AuCuSb(010) surface (Pmm2, orthorhombic), 6.3 Å film by WC → work function 4.6 eV
NbMo(100) surface (Cmmm, orthorhombic), 6.5 Å film by DFT-PBE → work function 3.8 eV
ScB2, (11-20)-oriented slab, about 11 Å thick, with Hf for the outermost Sc by DFT-PBE → work function 4.1 eV
LaNi2Ge2 (I4/mmm), (100) surface, 6.2 Å film by DFT-PBEsol → work function 3.9 eV
Sr2N(11-20) surface (R-3m, rhombohedral), 9.5 Å film by DFT-PBE → work function 2.0 eV
In2GaNSb2(100) surface (I-4m2, tetragonal), 8.2 Å film by DFT-PBEsol → work function 4.1 eV
CaMn2Ge2(100) surface (I4/mmm, tetragonal), 7.9 Å film by DFT-PBEsol → work function 4.0 eV
Ti2S2Se (P-3m1, trigonal), freestanding sheet, 2 layers by DFT (LDA) → work function 4.9 eV